Computed values

- TaNiAl2 [I-4m2], (100) surface, 5.6 Å film: LDA density of states within about 0.2 eV of the Fermi level 0.710 states/eV per atom
- Al₂NP [No. 21], O_P defect, +0.8% biaxial strain in the (110) plane (indexed on the ordered cell), 1 in 8: PBE density of states within about 0.4 eV of the Fermi level 0.077 states/eV per atom
- HfZrTiGeO₈ [No. 3]: r²SCAN (remark: doubtful: it includes the strain energy of another functional's geometry) energy of mixing from HfZrTi2O8 and HfZrGe2O8 in the P2 structure -2.634 meV/atom
- Ti₂NbCAs₂ [No. 156], Bi_Ti defect (6-fold site), 1/8 substitution: PBEsol lattice constant a 3.265 Å, lattice constant c 9.882 Å, mean distance from the doped site to its 6 nearest neighbours 2.883 Å, change in volume per atom 4.028 %
- PdPtS₂(100) [No. 10], 15.3 Å thick film: PBE surface energy 0.56 J/m2
- ZnSnO₃ (zinc metastannate) [No. 161], Ga_Zn defect, 1/8 substitution: PBE+D3(BJ) (remark: doubtful: it includes the strain energy of another functional's geometry) substitution energy -0.56 eV
- Al3In [I4/mmm], neutral In-on-Al antisite (site 1 of 2), 36-atom cell: PBE density of states within about 0.4 eV of the Fermi level 0.455 states/eV per atom
- HfTiVN₃(112̄0) [No. 156], 9.2 Å thick film: PBE (remark: doubtful) density of states within about 0.2 eV of the Fermi level 0.512 states/eV per atom
- VCoSi [No. 216]: PBE bulk modulus 193 GPa
- Si₃GeSn₂ [No. 156]: PBE density of states within about 0.4 eV of the Fermi level 0.093 states/eV per atom
- gamma′-trinickel aluminide(111) [No. 221], 4.1 Å thick film: r²SCAN (remark: doubtful) work function 4.87 eV
- AgSn₂ [No. 225]: r²SCAN (remark: doubtful) density of states within about 0.2 eV of the Fermi level 0.543 states/eV per atom, mean Fermi velocity 10.36 10⁵ m/s
- tetragonal ZrOS [P4/nmm], (100) surface, 3.6 Å film: LDA electron affinity 4.82 eV
- ordered In₀.₂₅Ga₀.₂₅Al₀.₅N [No. 111], Zn_Ga defect, 1/4 substitution: r²SCAN lattice constant a 4.545 Å, lattice constant c 4.600 Å, mean distance from the doped site to its 4 nearest neighbours 2.050 Å, change in volume per atom 0.370 %
- PtSSe [No. 11]: PBE+D3(BJ) lattice constant a 4.767 Å, lattice constant b 3.676 Å, lattice constant c 6.361 Å, density 9.121 g/cm³, mean distance to the nearest neighbour 2.434 Å, β of the conventional cell 90.25 °
- NiGa2Se4 [I-42m], (101) surface, 14.8 Å film: PBE mean distance to the nearest neighbour 2.382 Å, distance between the film's outermost nuclei 13.91 Å, shortest distance between two atoms 2.307 Å
- TaP (tantalum phosphide) [No. 187], (112̄0) facet, 16.4 Å thick film: PBE density of states within about 0.2 eV of the Fermi level 0.358 states/eV per atom
- Ga3B3As5N [P31m]: LDA (remark: doubtful: it includes the strain energy of another functional's geometry) energy of mixing from GaBN2 and GaBAs2 in the P3m1 structure -44.24 meV/atom
- ordered Sn₀.₂Si₀.₈ [No. 8], Oᵢ[0] defect, 30-atom supercell: PBE computed widest gap near the Fermi level 0.551 eV, computed gap between filled and empty levels 0.551 eV
- AgAsO2 [C2], (001) surface, 18.9 Å film: HSE06@PBE computed band gap 3.48 eV
- ordered GaSe₀.₇₅S₀.₂₅ [No. 156], Br_S defect, 1/4 substitution: revPBE+D3(BJ) (remark: doubtful: the moment doesn't fit the electron count, so bands are partly filled on this k-mesh) net spin moment of the cell 0.660 μB, largest spin moment on one atom 0.047 μB
- HfWO₄ [No. 2]: PBE density of states within about 0.4 eV of the Fermi level 0.473 states/eV per atom, shear modulus (Hill average) 101.2 GPa, Young's modulus (Hill average) 264.3 GPa, Poisson's ratio (Hill average) 0.306, longitudinal speed of sound in a polycrystal 5.867 km/s, transverse speed of sound in a polycrystal 3.100 km/s
- ordered W₀.₅Mo₀.₅Si₂(110) [No. 67], 3.9 Å thick film: WC (remark: doubtful: it includes the strain energy of another functional's geometry) surface energy 2.71 J/m2
- Cd₂ZnS₂Se(112̄0) [No. 156], 4.1 Å thick film: PBE ionization potential 5.95 eV
- YLuSe₂F₂ [No. 166]: PBE (remark: without LO-TO splitting) highest zone-center phonon 414 cm-1
- ZrS₂ (zirconium disulfide) [No. 14], (010) facet, 12.7 Å thick film: MACE-MPA-0 (machine-learned potential) surface energy 0.82 J/m2
- ferroelectric orthorhombic hafnium oxide(100), 10.4 Å thick film: HSE06@PBE (remark: doubtful: a label or description may not fit the structure that was computed) computed band gap 5.98 eV [observed: HfO2 (phase not stated): band gap = 6.0 eV (gate oxide)]
- ordered In₀.₅Ga₀.₅P₀.₂₅As₀.₇₅(010) [No. 8], 8.2 Å thick film: PW91 ionization potential 5.01 eV
- MnWCoNi [No. 69]: MACE-MPA-0 (machine-learned potential) formation energy -0.02 eV/atom
- EuLuV2Se8 [I-4m2]: PBEsol largest spin moment on one atom 6.351 μB, energy of mixing from EuVSe4 and LuVSe4 in the I41/amd structure 5.823 meV/atom
- ZrSnS₂Te₂, two-dimensional crystal: HSE03 (remark: doubtful: this k-mesh is coarse for a metal) work function 5.08 eV
- HgZnSeTe [P3m1]: SevenNet-l3i5 (machine-learned potential) formation energy -0.36 eV/atom